Calculated properties

- Ba13O12 in I4/m: optB86b-vdW density 5.98 g/cm^3, energy above the lowest-energy combination of other phases 19 meV atom⁻¹, total DOS at the Fermi energy 0.17 per eV per atom